Computed values

1. 3R-MoS2 [R3m, No. 160], K at an interstitial site, atoms exchanged with reservoirs of the pure elements: rev-vdW-DF2 with HSE06 band edges (remark: a lower state may be missing; not converged with the cell's size; not checked against measurements) defect formation energy with E_F halfway between the VBM and CBM 1.13 eV, thermodynamically stable charge state at E_F = E_VBM + E_g/2 1 e